Formula; Symmetry; Method; Average partial charge on yttrium by Bader partitioning [e]; Average partial charge on iron by Bader partitioning [e]; Average partial charge on iridium by Bader partitioning [e]; Average partial charge on boron by Bader partitioning [e]
orthorhombic Y2Fe2Ir3B4; #69; DFT-r2SCAN; 1.76; 0.27; -1.10; -0.19